| formula | case | theory | remark | cation interlayer relaxation Δd_1,2 vs. bulk (counted from the higher-E_vac surface) [%] | cation interlayer relaxation Δd_2,3 vs. bulk (counted from the higher-E_vac surface) [%] | cation interlayer relaxation Δd_3,4 vs. bulk (counted from the higher-E_vac surface) [%] | cation interlayer relaxation Δd_4,5 vs. bulk (counted from the higher-E_vac surface) [%] | cation interlayer relaxation Δd_5,6 vs. bulk (counted from the higher-E_vac surface) [%] |
|---|---|---|---|---|---|---|---|---|
| antipolar Pbca Hf0.5Zr0.5O2 (100) slab in vacuum (6 cation layers) | Miller indices w.r.t. a = 10.0, b = 5.2, c = 5.1 Å, alternating Hf/Zr planes, 1×(3O→2N) per face, 27 Å² cell | r2SCAN+rVV10 | not checked against measurements | -0.8 | -0.7 | 0.0 | -0.4 | -8.7 |